DFT results

Task: estimate the optB88-vdW on rev-vdW-DF2 geometries result for an ordered monolayer of the phosphonic acid C11H25O3P (R-PO(OH)2 → RPO3H* + ½ H2, R = undecyl) on adsorbate-free Ni(111) surface (4.81 × 10¹⁴ molecules/cm², 1 per cell) (remark: not checked against measurements; uncertain by about 0.2 μB).
Answer: adsorption-induced change in the spin magnetic moment of the ferromagnetic slab 0.2 μB per molecule

Task: estimate the r2SCAN+rVV10 on rev-vdW-DF2 geometries result for an ordered monolayer of the alcohol C12H26O (R-OH → RO* + ½ H2, R = dodecyl) on adsorbate-free Co(0001) surface (3.81 × 10¹⁴ molecules/cm², 1 per cell) (remark: not checked against measurements; uncertain by about 0.2 μB).
Answer: adsorption-induced change in the spin magnetic moment of the ferromagnetic slab 0.4 μB per molecule